At the GFN1-xTB (tight binding) level, trigonal PbGe8Si3 (#156) shows an elastic tensor component C44 of 20.33 GPa, a νH of 0.339, a longitudinal sound velocity vl (polycrystalline) of 4.456 km/s, a S-wave velocity of the polycrystalline material of 2.200 km/s and a θD from elastic constants of 251.3 K.
According to r2SCAN, tetragonal B2NAs (#115) (+1.6% uniaxial strain along [001], other dimensions held) has a total energy per atom referenced to zero strain of 3.323 meV/atom and an axial stress under uniaxial loading (tensile positive) of 7.230 GPa.
According to r2SCAN, tetragonal MgTi2Rh3 (#123) has an ab-plane electron-phonon resistivity at 300 K of 40.20 uOhm cm, a c-axis electron-phonon resistivity at 300 K of 141.8 uOhm cm, an electron-phonon interaction constant lambda of 0.764 and a mean free path le of conduction electrons at 300 K of 5.674 nm.
According to r2SCAN, tetragonal Ni2In2SnSb (#115) has an ab-plane electron-phonon resistivity at 300 K of 14.18 uOhm cm, a c-axis electron-phonon resistivity at 300 K of 21.64 uOhm cm, an electron-phonon interaction constant lambda of 0.363 and a mean free path le of conduction electrons at 300 K of 10.42 nm.